With HSE06, we obtain for Ag3Cd2PuO6 (space group C2/m) a calculated energy band gap of 2.0 eV.
Calculations on BaCaSi (space group Pnma) with GW (G0W0@r²SCAN) yield a calculated energy band gap of 0.7 eV.